Ti3Ir2Au (P4/mmm), 193Ir nuclear gamma resonance (NGR) spectrum by r²SCAN -> iridium isomer shift referenced to metallic iridium 1.37 mm/s
CoSbSe (Pmn21) by r²SCAN -> real part of the dielectric constant at a wavelength of 633 nm 18, ε2 at 633 nm 23
YSc3Ir4 (P4/mmm) by r²SCAN -> shortest Sc–Ir distance 2.79 Å, shortest Y–Ir distance 2.87 Å
Ba3Fe3O8 (Amm2) by r2SCAN+U -> magnetisation μ0M 0.23 T, spin polarization of the density of states at the Fermi level 100 %